Compound, Space group, Case, Method, Remark, IP [eV], observed
rhombohedral BiSbSe2Te, "R3m, rhombohedral", "two-dimensional (2D) nanosheet, 2-layer-thick film", HSE06@PBE, -, 5.51, -
Li2GeO3, Cmc21, "(100) surface, 4.8 Å film", DFT-PBE, -, 6.04, -
(110)-oriented orthorhombic Cs2LiCl3 surface, "Cmcm, orthorhombic", 12.6 Å thin film, DFT-PBE, -, 5.57, -
InAl2P3, P3m1, "(11-20) surface, 7.9 Å film", DFT-PBE, -, 5.60, -
HfTe5 (hafnium pentatelluride), -, "S-for-Te substitution (next to 2 Hf and 1 Te) in a sheet, S doping level: 3.33%", DFT-HSE06, "doubtful: the k-points may have missed a band edge, or a crossing of bands", 4.50, -
I-Cu2WS4, I-42m, "sheet, 1 layer", r2SCAN+D3(BJ), -, 5.86, -
LiI, Fm-3m, "(110) surface, 8.4 Å film", DFT-PBEsol, -, 5.85, LiI (Fm-3m): ionisation energy = 7.3 eV (photoemission threshold)
rhombohedral ordered HfNCl0.5Br0.5, "R3m, rhombohedral", "two-dimensional (2D) nanosheet, 1-layer-thick film", PBE+D3(BJ), doubtful, 6.31, -
(100)-oriented orthorhombic Ti2CoAuGe2 surface, "Pmn21, orthorhombic", 7.6 Å thin film, DFT-PBEsol, -, 4.61, -
3R-molybdenum diselenide, -, "two-dimensional (2D) nanosheet, 1-layer-thick film", DFT (LDA), -, 5.57, -
(11-20)-oriented trigonal B2NP surface, "P3m1, trigonal", 8.6 Å thin film, DFT-HSE06, -, 5.10, -
rhombohedral ordered InSe0.5S0.5, "R3m, rhombohedral", "two-dimensional (2D) nanosheet, 4-layer-thick film", DFT-r2SCAN, doubtful, 6.10, -
(100)-oriented monoclinic IrCoSi2 surface, "P21, monoclinic", 4.6 Å thin film, vdW-DF, -, 4.77, -
hexagonal TiO2 (titanium dioxide), "P6222, hexagonal", "(10-11) surface plane, 7.8 Å thin film", DFT-PBEsol, -, 7.91, "TiO2 (anatase, I41/amd): ionisation energy = 7.3 eV (valence band maximum relative to vacuum)"
(11-20)-oriented trigonal ordered InP0.5As0.5 surface, "P3m1, trigonal", 4.3 Å thin film, WC, -, 5.39, -
M'-YTaO4, P2/c, "(010) surface, 16.3 Å film", DFT-PBE, -, 7.47, -